Calculated properties

Task: estimate the r2SCAN+rVV10 result for K3Np3HfS8 in R-3m.
Answer: abs(m_spin) on Np (SOC) 3.46 Bohr magnetons and net spin magnetic moment including spin–orbit interaction 11.60 μB per formula unit

Q: What does r2SCAN+rVV10 give for Tl2BiAuCl6 in P1?
A: The convex hull distance ΔE_hull is 64 meV atom⁻¹, the cohesive energy (E_coh) is 2.92 eV/atom, the D_calc is 5.89 g cm⁻³ and the DFT+SOC formation energy is -0.944 eV/atom.

Task: estimate the r2SCAN result for NbV4W in F-43m.
Answer: stiffness coefficient c11 337 GPa, stiffness coefficient c12 169 GPa and stiffness coefficient c44 86.8 GPa

Q: What does r2SCAN give for Hf6RuAl2 in P-62m?
A: The unscreened plasma frequency is 3.49 eV, the Fermi velocity vF (rms) is 3.15 ×10⁵ m/s, the electrical resistivity times electron MFP is 14.6 ×10⁻¹⁶ Ω m², the smallest principal plasma frequency is 2.19 eV, the ħω_p (max) is 5.19 eV and the product of resistivity and electron mean free path along the most favourable axis is 7.83 ×10⁻¹⁶ Ω m².

Task: estimate the r2SCAN result for BaTaSbO6 in P-31c.
Answer: average electron effective mass 0.79 m_e

Q: What does r2SCAN give for BaSr2CaPt in P4/mmm?
A: The shear modulus μ is 13.1 GPa, the elastic modulus (E) is 33.2 GPa, the Poisson's ratio is 0.27, the D_calc is 4.25 g cm⁻³, the B is 23.7 GPa and the universal elastic anisotropy index is 0.22.

Q: What does r2SCAN give for YPd2AgGa2 in P-3m1?
A: The fraction of daylight transmitted by a 10-nm-thick film is 44 %, the spectral extent of optical hyperbolicity is 0.00 eV and the mean ε2 over 800–2500 nm (interband only, no Drude term) is 28.

Q: What does r2SCAN give for Li2PbSiSe2S2 in C2?
A: The per-atom electron population of the occupied Pb(6s) states is 1.9, the occupied Pb 6s band center relative to the valence band maximum is -7.23 eV, the per-atom electron population of the occupied Pb(6p) states is 1.5, the per-atom electron population of the occupied Si(3p) states is 2.2, the per-atom electron population of the occupied Se(4p) states is 4.8 and the occupied Se 4p band center relative to the valence band maximum is -1.91 eV.